[HSE06 ΔSCF] bilayer of a-Al2O3 on top of a-In3GaZn2O8, O atom (bonded to 3 Al at 1.73 to 2.07 Å; 4.2 Å into the amorphous Al2O3 from the interface) in a stack (remark: atoms' shifts narrowly missed their lab check; one small model of the interface): ΔE_B(O 1s) referenced to the average line position inside the a-Al2O3 layer = -0.55 eV
[r2SCAN ΔSCF] amorphous indium gallium zinc oxide with an atomic ratio of In:Ga:Zn = 3:1:1, O atom (neighbours Zn at 2.18 Å (which has 5 O), In at 2.18 Å (5 O), In at 2.19 Å (6 O), In at 2.41 Å (5 O); 3.36 Å from the defect) at an O vacancy with one H 2.8 Å away (charge -1; as H on metal; the missing O was bonded to 3 In and 1 Ga; the metals nearest to the vacant site are Ga at 1.4 Å, In at 2.0 Å, In at 2.5 Å, In at 3.6 Å and Ga at 3.9 Å) (remark: not checked against measurements; a learned potential made the glass; metals trap two of the electrons, and in HSE06 such forms are almost never as stable as charge +1; without the cell's charged background, about 0.2 eV higher per unit of positive charge): O 1s core-level binding energy shift relative to the O average in the defect-free film = -0.34 eV
[HSE06 ΔSCF on r2SCAN geometries] rhombohedral lanthanum aluminum oxide [#167], Mg_Al–V_Al pair, charge -2, atom: O with 1 O at 1.49 Å, 1 Al at 2.09 Å and 4 La at 2.59 to 2.82 Å, 1.8 Å from the defect (remark: such values missed their lab check): O 1s BE shift vs. pristine crystal = 2.02 eV
[PBEsol ΔSCF on HSE06 geometries] bilayer of a-Al2O3 on top of a-InGa3Zn2O8, O atom (bonded to 2 Al at 1.78 to 1.89 Å and 1 Ga at 1.90 Å; 1.4 Å into the amorphous Al2O3 from the interface) in a stack (remark: atoms' shifts narrowly missed their lab check; one small model of the interface): ΔE_B(O 1s) referenced to the average line position inside the a-Al2O3 layer = 0.39 eV, initial-state contribution to the O 1s core-level shift relative to the mean line inside the amorphous Al2O3 = 0.81 eV, total minus initial-state O 1s core-level shift (both relative to the mean line inside the amorphous Al2O3) = -0.42 eV
[r2SCAN ΔSCF on r2SCAN+rVV10 geometries] clean monoclinic HfO2(-111) surface, O atom (bonded to C, and to Hf of the surface; O-C 1.27 Å, O-surface Hf 2.20 Å) of intact adsorbed dicobalt hexacarbonyl tert-butylacetylene, 0.76 nm⁻² coverage (remark: not checked against measurements; at best metastable, as a reacted form is lower): core-level O 1s binding-energy shift (relative to O bonded to C in gaseous CCTBA) = -3.05 eV, initial-state part of the O 1s shift (relative to O bonded to C in gaseous CCTBA) = -1.87 eV, final-state (screening) part of the O 1s shift (relative to O bonded to C in gaseous CCTBA) = -1.18 eV
[PBEsol ΔSCF on r2SCAN+rVV10 geometries] (OH + H)/Ge(100)-(2×1) (one pair per dimer, all OH on one side of the row), O atom (bonded to Mo; accepting an H bond from O; one of 2 alike) of intact adsorbed MoO2Cl2, 0.78 nm⁻² coverage (remark: not checked against measurements; less sure, as electrons probably drifted into a level that the hole pulls down): chemical shift ΔE_b of the oxygen 1s binding energy relative to oxygen bonded to molybdenum in MoO2Cl2 vapour = -2.64 eV
[HSE06 ΔSCF on r2SCAN geometries] monoclinic zirconium oxide [#14], Sc_Zr–H_i pair, charge 0, atom: O with 3 Zr at 2.15 to 2.24 Å and 1 Sc at 2.16 Å, 2.2 Å from the defect (remark: such values missed their lab check): O 1s core-level shift relative to the same site in the perfect crystal = -0.23 eV, O 1s binding energy minus its site-averaged value in the defect-free lattice = 0.02 eV
[HSE06 ΔSCF on r2SCAN+rVV10 geometries] OH–Si(111) with 100% coverage of the atop sites, O atom (in Cl2MoO2; bonded to Mo; accepting an H bond from O) of reacted MoO2Cl2 (split into Cl2MoO (on O) and O (on Si)), 0.87 nm⁻² coverage (remark: not checked against measurements; an idealized termination; other products may be lower; less sure, as electrons probably drifted into a level that the hole pulls down): chemical shift ΔE_b of the oxygen 1s binding energy relative to oxygen bonded to molybdenum in MoO2Cl2 vapour = -3.31 eV